Computed values

monoclinic Ag1 Bi2 In8 (C2/m, #12), -3.6% biaxial strain in the (100) plane by EV93 → density of states within about 0.4 eV of the Fermi level 0.465 states/eV per atom
SbB2N3 (P63/m) by r2SCAN+SOC → density of states within about 0.4 eV of the Fermi level 0.470 states/eV per atom
monoclinic Al1 Pd2 Sn1 (P21/c, #14), -0.8% uniaxial strain along [001] by hybrid DFT (HSE06) → density of states within about 0.4 eV of the Fermi level 0.223 states/eV per atom, energy relative to the unstrained cell 0.392 meV/atom, uniaxial stress, positive in tension -0.939 GPa
triclinic C20H20F6O4PS12 (P-1, #2), at 6 GPa by rVV10 → density of states within about 0.4 eV of the Fermi level 0.055 states/eV per atom
BiSbTe (Pnma), on the lattice of BiAsTe by DFT-PBEsol → density of states within about 0.4 eV of the Fermi level 0.262 states/eV per atom, shear modulus (Hill average) 28.11 GPa, Young's modulus (Hill average) 73.73 GPa, Poisson's ratio (Hill average) 0.311, longitudinal speed of sound in a polycrystal 3.389 km/s, transverse speed of sound in a polycrystal 1.773 km/s
trigonal C1 Si5 (P3m1, #156) by DFT-PBEsol → density of states within about 0.4 eV of the Fermi level 0.116 states/eV per atom
Mn2Rh5Cu (I4/mmm), at 16 GPa by DFT-PBEsol (remark: not the ground state) → density of states within about 0.4 eV of the Fermi level 1.176 states/eV per atom, largest spin moment on one atom 2.673 μB
trigonal O9 Sc2 Sr3 Zr1 (P-3m1, #164) by vdW-DF2 → density of states within about 0.4 eV of the Fermi level 0.761 states/eV per atom
tetragonal Fe7 Mn3 Pd2 Pt2 (P4mm, #99) by GAM (remark: not the ground state) → density of states within about 0.4 eV of the Fermi level 0.646 states/eV per atom, spin polarisation near the Fermi level -38.62 %, largest spin moment on one atom 3.386 μB
tetragonal Co1 Ga1 Hf4 (P4/mcc, #124) by hybrid DFT (HSE06) → density of states within about 0.4 eV of the Fermi level 0.842 states/eV per atom
hexagonal Al9 Sr1 V2 (P6/mmm, #191) by DFT (LDA) → density of states within about 0.4 eV of the Fermi level 0.508 states/eV per atom
orthorhombic Mn1 Pd2 (Fmmm, #69) by DFT (LDA) → density of states within about 0.4 eV of the Fermi level 0.641 states/eV per atom, largest spin moment on one atom 3.470 μB [experimental value: Mn1 Pd2 (orthorhombic, Pnma): ordered moment 4 μB (powder, for Mn, sample with 32 at% Mn, neutron diffraction)]
rhombohedral Pb4 Si3 (R3m, #160), on the lattice of Sn4Si3 by MS-B86bl → density of states within about 0.4 eV of the Fermi level 0.217 states/eV per atom
trigonal Al3 Lu9 O2 S1 (P-3m1, #164) by DFT (r2SCAN) → density of states within about 0.4 eV of the Fermi level 0.638 states/eV per atom
monoclinic Au5 Bi1 O5 (C2/m, #12) by DFT-PBEsol → density of states within about 0.4 eV of the Fermi level 0.407 states/eV per atom
tetragonal Mo3 Nb5 (P4/mmm, #123) by DFT-PBEsol (remark: doubtful: it relaxed to a cell whose proportions differ from the given one's by over 8%) → density of states within about 0.4 eV of the Fermi level 0.826 states/eV per atom, highest zone-centre vibration of the computed cell 253.7 cm⁻¹
PtNi3S6 (R-3), R-3 order with 12% unlike pairs by DFT-PBEsol → density of states within about 0.4 eV of the Fermi level 0.563 states/eV per atom, energy relative to the R3 order 8.704 meV/atom
triclinic C12H12Br4CuN2 (P-1, #2), at 4 GPa by DFT (r2SCAN) → density of states within about 0.4 eV of the Fermi level 0.080 states/eV per atom
orthorhombic Co1 S5 Ta1 (Cmcm, #63) by rVV10 → density of states within about 0.4 eV of the Fermi level 0.769 states/eV per atom, shear modulus (Hill average) 17.60 GPa, Young's modulus (Hill average) 47.18 GPa, Poisson's ratio (Hill average) 0.340
tetragonal Ag7 Cu1 (I4/mmm, #139) by MS-PBEl (remark: doubtful) → density of states within about 0.4 eV of the Fermi level 0.290 states/eV per atom
orthorhombic Rh1 Sn2 (Cmce, #64), +1% biaxial strain in the (010) plane by DFT-PBEsol → density of states within about 0.4 eV of the Fermi level 0.381 states/eV per atom, energy relative to the unstrained cell 2.512 meV/atom, mean in-plane stress, positive in tension 1.972 GPa
CrCu2 (Pnma) by TM (remark: not the ground state; doubtful) → density of states within about 0.4 eV of the Fermi level 0.891 states/eV per atom
hexagonal N6 Ta1 Ti1 W4 (P-6m2, #187) by DFT-PBEsol → density of states within about 0.4 eV of the Fermi level 0.408 states/eV per atom
monoclinic Au7 Ga2 In2 (C2/m, #12), -1% biaxial strain in the (001) plane by DFT (r2SCAN) → density of states within about 0.4 eV of the Fermi level 0.278 states/eV per atom